DFT results

At the DFT (PBE) level, Al1 As1 Cu1 Pt1 (space group No. 31) shows a mean density of states in a window of roughly ±0.2 eV centred on E_F of 0.331 states/eV per atom.

According to DFT (PBEsol), gamma-ZrH has a mean density of states in a window of roughly ±0.2 eV centred on E_F of 0.529 states/eV per atom and an avg. Fermi velocity v_F of 3.635 10⁵ m/s.

At the GFN1-xTB (tight binding) level, an isolated sheet of Nb1 Se4 W1 (+0.5% biaxial strain in its plane) shows a mean density of states in a window of roughly ±0.2 eV centred on E_F of 0.688 states/eV per atom, an E(ε) − E(0) of 0.475 meV per atom and an average in-plane stress (tensile positive) of 0.412 N/m.

At the DFT (PBEsol) level, Si2 Sr1 (space group No. 164) shows a mean density of states in a window of roughly ±0.2 eV centred on E_F of 0.231 states/eV per atom, an avg. Fermi velocity v_F of 6.232 10⁵ m/s, a Hill-averaged shear modulus G_H of 34.97 GPa, a Hill Young's modulus E_H of 87.62 GPa, a c11 of 130.5 GPa and a c12 of 49.98 GPa.

At the DFT (PBEsol) level, B2 ZrRu (space group Pm-3m) (at 5 GPa) shows a mean density of states in a window of roughly ±0.2 eV centred on E_F of 0.295 states/eV per atom, an avg. Fermi velocity v_F of 6.589 10⁵ m/s and a melting temperature of 2540 K. Experimentally, ZrRu (CsCl type, Pm-3m) at ambient pressure has a melting point of 2100 °C.

At the DFT (PBE) level, B2 C6 Cs1 (space group No. 38) (-1.6% uniaxial strain along [010]) (remark: doubtful: the k-mesh, or the interpolation on it, may be too coarse) shows a mean density of states in a window of roughly ±0.2 eV centred on E_F of 0.214 states/eV per atom.

According to rSCAN, Co1 Ti1 (space group No. 166) has a mean density of states in a window of roughly ±0.2 eV centred on E_F of 0.934 states/eV per atom and an avg. Fermi velocity v_F of 3.995 10⁵ m/s.

According to DFT (PBEsol), Ni1 Si4 Ta3 (space group No. 6) (-3% biaxial strain in the (001) plane) (remark: doubtful: the average over energy may be far from the value at the Fermi level itself, and can even change the other way) has a mean density of states in a window of roughly ±0.2 eV centred on E_F of 0.383 states/eV per atom.

According to AM05, Cu1 In1 O6 Sn2 (space group No. 25) has a mean density of states in a window of roughly ±0.2 eV centred on E_F of 0.241 states/eV per atom, a spin polarization around the Fermi energy of -66.71 % and a max. atomic spin moment m_s of 0.168 Bohr magnetons.

At the DFT (r2SCAN) level, Co1 Ni3 Si4 (space group No. 146) (+2% uniaxial strain along [0001]) shows a mean density of states in a window of roughly ±0.2 eV centred on E_F of 0.247 states/eV per atom, an E(ε) − E(0) of 3.168 meV per atom and a σ (uniaxial, tension positive) of 4.588 GPa.

At the DFT (PBE) level, S5 V2 (space group No. 65) shows a mean density of states in a window of roughly ±0.2 eV centred on E_F of 0.515 states/eV per atom, a spin polarization around the Fermi energy of 15.06 %, a max. atomic spin moment m_s of 0.633 Bohr magnetons and a total-energy difference E − E_I4/mmm of -54.18 meV per atom.

At the r2SCAN+rVV10 level, ordered Hf0.5Zr0.5Cl3 (space group No. 149) shows a mean density of states in a window of roughly ±0.2 eV centred on E_F of 0.833 states/eV per atom.

At the DFT (PBE) level, C49 TiSi2 (space group Cmcm) (+1.5% biaxial strain in the (001) plane) (remark: doubtful: the average over energy may be far from the value at the Fermi level itself, and can even change the other way) shows a mean density of states in a window of roughly ±0.2 eV centred on E_F of 0.272 states/eV per atom.

At the LAK level, C3 Nb1 Si2 (space group No. 119) (-1% uniaxial strain along [001]) shows a mean density of states in a window of roughly ±0.2 eV centred on E_F of 0.440 states/eV per atom.

According to DFT (PBE), oP10-CrB4 has a mean density of states in a window of roughly ±0.2 eV centred on E_F of 0.088 states/eV per atom.

According to DFT (PBE), ZrTi2Si2Ge (space group Cmmm) (at 10 GPa) has a mean density of states in a window of roughly ±0.2 eV centred on E_F of 0.518 states/eV per atom.

According to vdW-DF-C09, Hf1 Mo2 W2 Zr1 (space group No. 44) (+2.25% biaxial strain in the (001) plane) has a mean density of states in a window of roughly ±0.2 eV centred on E_F of 0.506 states/eV per atom, an E(ε) − E(0) of 15.73 meV per atom and an average in-plane normal stress (+ tensile, − compressive) of 5.967 GPa.

According to DFT (PBE), C1 Te1 Ti1 Zn1 (space group No. 160) (remark: doubtful) has a mean density of states in a window of roughly ±0.2 eV centred on E_F of 0.125 states/eV per atom.

According to DFT (r2SCAN), Mn3 Ru3 Sn2 (space group No. 99) (on the lattice of Mn3Co3Sn2) has a mean density of states in a window of roughly ±0.2 eV centred on E_F of 0.795 states/eV per atom, a spin polarization around the Fermi energy of 0.43 % and a max. atomic spin moment m_s of 3.049 Bohr magnetons.

According to DFT (PBE), Al6 Co1 Ru3 (space group No. 156) has a mean density of states in a window of roughly ±0.2 eV centred on E_F of 0.507 states/eV per atom.

According to MS2, ordered Hf0.6Zr0.4N (space group No. 166) has a mean density of states in a window of roughly ±0.2 eV centred on E_F of 0.322 states/eV per atom.

At the r2SCAN+D3(BJ) level, Ag1 Al1 (space group No. 65) (at 2.5 GPa) shows a mean density of states in a window of roughly ±0.2 eV centred on E_F of 0.243 states/eV per atom and an avg. Fermi velocity v_F of 10.80 10⁵ m/s.

According to DFT (PBE), Ag1 Br4 Cu1 Rb1 (space group No. 119) has a mean density of states in a window of roughly ±0.2 eV centred on E_F of 0.191 states/eV per atom.

According to DFT (PBEsol), Ni5Ga2Al3 (space group P4/mmm) has a mean density of states in a window of roughly ±0.2 eV centred on E_F of 0.420 states/eV per atom.

According to LAK, ordered W0.5Mo0.5N (space group No. 26) (-3% biaxial strain in the (100) plane) has a mean density of states in a window of roughly ±0.2 eV centred on E_F of 0.318 states/eV per atom.

According to DFT (PBE), Pt (space group No. 225) has a mean density of states in a window of roughly ±0.2 eV centred on E_F of 1.901 states/eV per atom, an avg. Fermi velocity v_F of 4.075 10⁵ m/s, a Hill-averaged shear modulus G_H of 56.44 GPa, a Hill Young's modulus E_H of 157.5 GPa, a c11 of 310.6 GPa and a c12 of 220.0 GPa. Measurements on Pt (Fm-3m) find a shear modulus of 62 GPa, a Young's modulus of 173 GPa (fcc), a C11 of 347 GPa (cubic, single crystal, 298 K) and a C12 of 250.7 GPa (fcc, 298 K).

According to DFT (r2SCAN), Au3 In3 Zr2 (space group No. 38) has a mean density of states in a window of roughly ±0.2 eV centred on E_F of 0.497 states/eV per atom.

According to DFT (LDA), Fe1 O3 Y1 (space group No. 167) (on the lattice of YCoO3) has a mean density of states in a window of roughly ±0.2 eV centred on E_F of 0.612 states/eV per atom, a spin polarization around the Fermi energy of -91.76 % and a max. atomic spin moment m_s of 0.870 Bohr magnetons.

At the DFT (LDA) level, Al1 Nb6 Sb1 (space group No. 200) (on the lattice of Nb6AlAs) shows a mean density of states in a window of roughly ±0.2 eV centred on E_F of 1.233 states/eV per atom.

According to DFT (PBE), MoAg (space group Cmmm) has a mean density of states in a window of roughly ±0.2 eV centred on E_F of 0.674 states/eV per atom and an avg. Fermi velocity v_F of 5.652 10⁵ m/s.

At the DFT (PBE) level, Mo3 Ni2 Ru1 Si3 (space group No. 156) (+0.5% biaxial strain in the (0001) plane) shows a mean density of states in a window of roughly ±0.2 eV centred on E_F of 0.298 states/eV per atom, an E(ε) − E(0) of 0.671 meV per atom and an average in-plane normal stress (+ tensile, − compressive) of 1.631 GPa.

According to WC, rocksalt TaC has a mean density of states in a window of roughly ±0.2 eV centred on E_F of 0.313 states/eV per atom and an avg. Fermi velocity v_F of 9.661 10⁵ m/s.